{"compound": "gadolinium copper oxide GdCuO2", "space_group": "R-3m", "method": "r2SCAN", "largest atomic magnetic moment [Bohr magnetons]": 6.86, "spontaneous magnetization [T]": 0.00, "energy change from FM to the most stable non-FM ordering [meV per magnetic atom]": -4}
{"compound": "Cl2 Fe1 Ga1 O2", "space_group": "P21", "method": "r2SCAN+U", "largest atomic magnetic moment [Bohr magnetons]": 3.76, "spontaneous magnetization [T]": 0.00, "energy change from FM to the most stable non-FM ordering [meV per magnetic atom]": -92}